DFT results

Formula  Space group  Case  Method  Average distance from each atom to its closest neighbor [Å]  Film thickness measured between the outermost atomic centers [Å]  Shortest interatomic distance [Å]
CoAl3  P63/mmc  (0001) face, 7.5 Å thick film  r²SCAN  2.429  6.168  2.379